Simulation summary

DFT (r2SCAN) predicts that HfO2 covered by crystalline Zr3WC4, with 4.5 interfacial O atoms per nm² (remark: a learned potential made the glass; this method failed its lab check) has an effective work function (EWF) of 3.708 eV.

a dielectric-dependent hybrid + SOC predicts that the PbHfO3/Pb0.5Sr0.5ZrO3 interface on a (001) PbHfO3 substrate (remark: this method failed a lab check: barrier for electrons) has a conduction-band offset (Pb0.5Sr0.5ZrO3 minus PbHfO3) of 0.852 eV.